Simulation summary

Formula, System, Functional, Remark, ⁶⁹Ga quadrupolar coupling constant CQ [MHz], Spin density integrated over the atom's Voronoi cell [electrons]
alpha-GaN, "P at the N position neighboring Li at the Ga position (P_N–Li_Ga), charge +1, spin 1/2, about C1 symmetry, nucleus: Ga with 3 N at 1.88 to 1.90 Å, 2.94 Å from the atom with the most spin", r²SCAN on HSE06 geometries, this charge is never the stable one, 89.7, 0.032